Computed values

Crystal & Space group & System & Theory & Remark & Result \\
\hline
AgInGe2As4 & I-4 & - & r2SCAN+rVV10 & - & V/N 24.6 A^3/atom \\
YFeSi$_{2}$ & Cmcm & double counting: fixed, bands: r2scan, kelvin: 600 & r2SCAN+DMFT at 600 K with a fixed double counting, paramagnetic & - & band gap of the paramagnetic state from DMFT 0.0 eV; DMFT long-time local moment along one axis in the paramagnetic state, maximum over sites 0.91 Bohr magnetons; maximum DMFT instantaneous local moment √⟨m_z²⟩ 1.91 Bohr magnetons \\
Ba2GaO3 & Pc & - & r2SCAN meta-GGA & - & formation energy -2.52 eV per atom \\
VAg$_{2}$As$_{2}$ & C2/m & - & r2SCAN+rVV10 & the magnetic order is undecided & net magnetic moment μ 0.01 Bohr magnetons per atom \\